Relaxed structures from a DFT study of Mo at the coincidence interface of Ir(111) with Ti-terminated TiN(111)

They can include metastable forms and reference structures, such as a clean host or a free molecule. Learned potentials proposed many of the starting structures, and made any amorphous part.

A slab (Ir96MoN39Ti52, net moment 4.7 μB), relaxed in r2SCAN with the first 42 atoms held:
188
Lattice="10.8748 0 0 -5.4374 9.4178 0 0 0 33.45" pbc="T T F"
N 9.21 0.513 12.511
N 1.273 1.18 12.511
N 4.221 1.892 12.548
N 7.12 2.71 12.548
N -0.82 3.412 12.482
N 2.065 4.091 12.491
N 4.962 4.812 12.548
N -2.931 5.579 12.491
N -0.003 6.277 12.458
N 2.887 7.002 12.482
N 5.82 7.72 12.511
N -2.076 8.417 12.482
N 0.857 9.162 12.491
Ti 2.953 0.66 13.664
Ti 5.983 1.402 13.664
Ti 8.821 2.228 13.664
Ti 0.802 2.857 13.676
Ti 3.657 3.531 13.664
Ti 6.663 4.481 13.664
Ti -1.256 5.127 13.667
Ti 1.619 5.767 13.667
Ti 4.529 6.525 13.664
Ti -3.367 7.29 13.676
Ti -0.372 7.937 13.667
Ti 2.556 8.684 13.676
Ti 5.435 9.417 13.651
Ir -0.034 1.551 15.805
Ir -1.351 3.859 15.848
Ir -0.003 6.277 15.814
Ir 2.764 6.319 15.848
Ir 4.106 8.614 15.805
Ir -4.081 8.667 15.805
Ir -1.423 8.653 15.848
Ir 8.103 1.493 15.865
Ir 2.675 1.649 15.865
Ir 1.406 3.979 15.853
Ir -2.698 6.206 15.853
Ir 5.525 6.271 15.865
Ir 1.283 8.647 15.853
Ir 5.364 1.596 15.988
Ir 6.804 3.847 15.988
Ir 4.135 3.97 15.988
Mo 5.998 7.864 4.597
Ti 2.893 0.693 6.477
Ti 5.85 1.447 6.498
Ti 8.776 2.168 6.498
Ti 0.827 2.873 6.494
Ti 3.766 3.625 6.501
Ti 6.675 4.37 6.487
Ti -1.272 5.081 6.495
Ti 1.696 5.802 6.492
Ti 4.658 6.578 6.493
Ti -3.43 7.27 6.514
Ti -0.431 7.971 6.494
Ti 2.534 8.684 6.481
Ti 5.461 9.336 6.511
N 4.596 0.241 7.598
N 7.525 0.967 7.598
N -0.43 1.714 7.605
N 2.51 2.404 7.593
N 5.434 3.137 7.603
N 8.354 3.866 7.596
N 0.418 4.586 7.584
N 3.338 5.296 7.603
N -1.651 6.76 7.604
N 1.257 7.489 7.591
N 6.257 6.031 7.658
N 4.176 8.202 7.654
N -3.768 8.93 7.676
Ti 9.196 0.5 8.816
Ti 1.25 1.22 8.821
Ti 4.177 1.925 8.815
Ti 7.105 2.664 8.817
Ti -0.849 3.398 8.811
Ti 2.078 4.086 8.807
Ti 4.999 4.814 8.826
Ti -2.923 5.556 8.817
Ti 0.015 6.274 8.803
Ti 2.918 6.985 8.817
Ti -2.072 8.447 8.821
Ti 0.844 9.174 8.805
Ti 5.844 7.72 8.897
N 10.868 0.006 10.073
N 2.93 0.715 10.064
N 5.856 1.452 10.068
N 8.78 2.185 10.061
N 0.837 2.897 10.058
N 3.759 3.609 10.071
N 6.682 4.346 10.071
N -1.256 5.074 10.052
N 1.671 5.787 10.053
N 4.582 6.51 10.075
N -3.348 7.236 10.07
N -0.413 7.968 10.051
N 2.507 8.7 10.055
Ti 4.614 0.236 11.316
Ti 7.54 0.978 11.31
Ti -0.408 1.692 11.29
Ti 2.514 2.393 11.311
Ti 5.436 3.136 11.349
Ti 8.36 3.875 11.316
Ti 0.423 4.585 11.306
Ti 3.331 5.304 11.311
Ti 6.251 6.037 11.316
Ti -1.683 6.752 11.304
Ti 1.246 7.494 11.307
Ti 4.162 8.22 11.301
Ti -3.763 8.921 11.301
Ir 1.344 0.803 18.115
Ir 9.502 0.763 18.116
Ir 0.006 3.152 18.119
Ir -1.343 5.479 18.135
Ir 1.357 5.517 18.135
Ir -2.714 7.833 18.119
Ir -0.025 7.837 18.136
Ir 2.699 7.848 18.119
Ir 5.457 7.848 18.115
Ir 4.033 0.782 18.156
Ir 6.756 0.759 18.151
Ir 5.434 3.138 18.193
Ir 8.176 3.103 18.156
Ir 2.713 3.184 18.151
Ir 4.094 5.53 18.155
Ir 6.833 5.472 18.151
Ir 8.152 0 20.343
Ir -1.349 2.341 20.345
Ir 1.36 2.354 20.343
Ir 0.008 4.705 20.344
Ir -1.369 7.055 20.345
Ir 1.354 7.072 20.345
Ir 4.08 7.079 20.345
Ir 6.795 7.06 20.343
Ir -2.737 9.411 20.345
Ir 5.435 9.416 20.334
Ir 6.797 2.344 20.364
Ir 4.067 2.356 20.364
Ir -2.708 4.693 20.354
Ir 2.723 4.726 20.354
Ir 5.442 4.714 20.364
Ir -0.021 9.413 20.354
Ir -0.001 1.566 22.577
Ir 2.712 1.565 22.578
Ir 5.434 1.566 22.578
Ir 8.158 1.566 22.578
Ir -1.359 3.921 22.571
Ir 1.357 3.922 22.57
Ir 4.074 3.924 22.578
Ir 6.797 3.923 22.578
Ir -2.721 6.278 22.57
Ir -0.003 6.277 22.564
Ir 2.717 6.28 22.571
Ir 5.435 6.282 22.578
Ir -4.083 8.632 22.577
Ir -1.365 8.63 22.571
Ir 1.357 8.632 22.57
Ir 4.077 8.634 22.577
Ir 1.357 0.782 24.786
Ir 4.075 0.782 24.783
Ir 6.795 0.782 24.783
Ir 9.515 0.783 24.787
Ir 0 3.138 24.782
Ir 2.716 3.139 24.782
Ir 5.435 3.138 24.784
Ir 8.156 3.137 24.783
Ir -1.36 5.491 24.78
Ir 1.357 5.494 24.779
Ir 4.076 5.495 24.783
Ir 6.796 5.492 24.783
Ir -2.722 7.845 24.782
Ir -0.004 7.846 24.779
Ir 2.715 7.848 24.783
Ir 5.435 7.848 24.787
Ir 8.154 0.001 26.956
Ir -1.359 2.353 26.956
Ir 1.36 2.352 26.956
Ir 4.077 2.352 26.954
Ir 6.795 2.353 26.954
Ir 0.001 4.707 26.952
Ir 2.718 4.708 26.953
Ir 5.436 4.707 26.954
Ir 8.155 4.706 26.953
Ir -1.361 7.06 26.952
Ir 1.357 7.063 26.952
Ir 4.076 7.063 26.956
Ir 6.794 7.06 26.956
Ir -2.72 9.415 26.956
Ir -0.003 9.416 26.953
Ir 5.436 9.416 26.958

A slab (Ir96MoN39Ti52, net moment 4.7 μB), relaxed in r2SCAN with the first 42 atoms held:
188
Lattice="10.8748 0 0 -5.4374 9.4178 0 0 0 33.45" pbc="T T F"
N 9.21 0.513 12.511
N 1.273 1.18 12.511
N 4.221 1.892 12.548
N 7.12 2.71 12.548
N -0.82 3.412 12.482
N 2.065 4.091 12.491
N 4.962 4.812 12.548
N -2.931 5.579 12.491
N -0.003 6.277 12.458
N 2.887 7.002 12.482
N 5.82 7.72 12.511
N -2.076 8.417 12.482
N 0.857 9.162 12.491
Ti 2.953 0.66 13.664
Ti 5.983 1.402 13.664
Ti 8.821 2.228 13.664
Ti 0.802 2.857 13.676
Ti 3.657 3.531 13.664
Ti 6.663 4.481 13.664
Ti -1.256 5.127 13.667
Ti 1.619 5.767 13.667
Ti 4.529 6.525 13.664
Ti -3.367 7.29 13.676
Ti -0.372 7.937 13.667
Ti 2.556 8.684 13.676
Ti 5.435 9.417 13.651
Ir -0.034 1.551 15.805
Ir -1.351 3.859 15.848
Ir -0.003 6.277 15.814
Ir 2.764 6.319 15.848
Ir 4.106 8.614 15.805
Ir -4.081 8.667 15.805
Ir -1.423 8.653 15.848
Ir 8.103 1.493 15.865
Ir 2.675 1.649 15.865
Ir 1.406 3.979 15.853
Ir -2.698 6.206 15.853
Ir 5.525 6.271 15.865
Ir 1.283 8.647 15.853
Ir 5.364 1.596 15.988
Ir 6.804 3.847 15.988
Ir 4.135 3.97 15.988
Mo 4.337 2.078 4.6
Ti 0.022 0.006 6.489
Ti 2.986 0.784 6.492
Ti 5.774 1.476 6.519
Ti 8.772 2.174 6.495
Ti 0.862 2.888 6.481
Ti 3.789 3.542 6.519
Ti 6.656 4.312 6.482
Ti -1.26 5.066 6.492
Ti 1.67 5.792 6.498
Ti 4.593 6.496 6.495
Ti -3.346 7.249 6.495
Ti -0.436 7.995 6.482
Ti 2.494 8.707 6.495
N 7.554 0.968 7.608
N -0.414 1.693 7.59
N 8.358 3.863 7.598
N 0.416 4.584 7.594
N 3.334 5.335 7.609
N 6.269 6.027 7.593
N -1.678 6.759 7.595
N 1.246 7.489 7.591
N 4.18 8.211 7.583
N -3.772 8.919 7.598
N 4.589 0.239 7.658
N 2.508 2.404 7.658
N 5.435 3.137 7.685
Ti 9.218 0.482 8.808
Ti 1.248 1.191 8.814
Ti 7.126 2.655 8.832
Ti -0.837 3.379 8.807
Ti 2.085 4.113 8.816
Ti 5.009 4.842 8.833
Ti -2.941 5.551 8.804
Ti -0.003 6.282 8.801
Ti 2.919 7.016 8.811
Ti 5.842 7.714 8.806
Ti -2.106 8.443 8.818
Ti 0.851 9.176 8.816
Ti 4.182 1.926 8.907
N -1.259 5.07 10.047
N 1.667 5.798 10.05
N -0.421 7.969 10.05
N 2.923 0.709 10.075
N 5.864 1.449 10.085
N 8.792 2.179 10.063
N 0.841 2.892 10.055
N 3.76 3.623 10.085
N 6.684 4.346 10.073
N 4.587 6.523 10.064
N -3.361 7.233 10.056
N 2.51 8.704 10.057
N 5.436 9.411 10.062
Ti 4.614 0.227 11.323
Ti 7.54 0.976 11.306
Ti -0.413 1.698 11.294
Ti 2.504 2.394 11.317
Ti 8.362 3.881 11.317
Ti 0.421 4.585 11.307
Ti 3.331 5.299 11.312
Ti 6.255 6.045 11.311
Ti -1.679 6.751 11.307
Ti 1.249 7.488 11.307
Ti 4.169 8.216 11.292
Ti -3.767 8.923 11.29
Ti 5.438 3.141 11.356
Ir 1.344 0.804 18.115
Ir 9.502 0.763 18.115
Ir 0.006 3.152 18.119
Ir -1.342 5.479 18.135
Ir 1.357 5.517 18.135
Ir -2.714 7.833 18.119
Ir -0.025 7.837 18.136
Ir 2.699 7.848 18.118
Ir 5.457 7.849 18.115
Ir 4.033 0.783 18.155
Ir 6.756 0.76 18.152
Ir 5.434 3.138 18.193
Ir 8.176 3.103 18.156
Ir 2.714 3.184 18.151
Ir 4.094 5.53 18.155
Ir 6.833 5.472 18.151
Ir 8.152 0 20.343
Ir -1.349 2.342 20.345
Ir 1.36 2.354 20.343
Ir 0.008 4.705 20.345
Ir -1.369 7.055 20.344
Ir 1.354 7.072 20.345
Ir 4.08 7.079 20.345
Ir 6.795 7.06 20.343
Ir -2.737 9.412 20.345
Ir 5.435 9.417 20.334
Ir 6.797 2.344 20.364
Ir 4.067 2.356 20.364
Ir -2.708 4.693 20.354
Ir 2.723 4.726 20.354
Ir 5.443 4.714 20.364
Ir -0.021 9.413 20.354
Ir -0.001 1.566 22.577
Ir 2.713 1.566 22.578
Ir 5.435 1.566 22.578
Ir 8.158 1.566 22.578
Ir -1.359 3.921 22.571
Ir 1.357 3.922 22.57
Ir 4.074 3.925 22.578
Ir 6.797 3.923 22.578
Ir -2.721 6.278 22.571
Ir -0.002 6.277 22.564
Ir 2.717 6.281 22.571
Ir 5.435 6.282 22.578
Ir -4.083 8.632 22.577
Ir -1.365 8.631 22.571
Ir 1.358 8.632 22.57
Ir 4.077 8.634 22.577
Ir 1.357 0.782 24.786
Ir 4.075 0.782 24.783
Ir 6.795 0.783 24.783
Ir 9.515 0.783 24.787
Ir 0 3.138 24.783
Ir 2.717 3.139 24.782
Ir 5.436 3.138 24.784
Ir 8.157 3.137 24.783
Ir -1.359 5.491 24.78
Ir 1.357 5.495 24.779
Ir 4.076 5.495 24.783
Ir 6.796 5.493 24.782
Ir -2.721 7.845 24.782
Ir -0.004 7.846 24.779
Ir 2.715 7.848 24.783
Ir 5.435 7.848 24.787
Ir 8.154 0.001 26.956
Ir -1.359 2.353 26.956
Ir 1.361 2.353 26.956
Ir 4.077 2.352 26.954
Ir 6.796 2.353 26.954
Ir 0.001 4.707 26.952
Ir 2.719 4.708 26.953
Ir 5.436 4.707 26.954
Ir 8.156 4.706 26.953
Ir -1.361 7.06 26.952
Ir 1.358 7.063 26.952
Ir 4.076 7.063 26.956
Ir 6.794 7.06 26.956
Ir -2.72 9.415 26.956
Ir -0.002 9.417 26.953
Ir 5.436 9.417 26.958
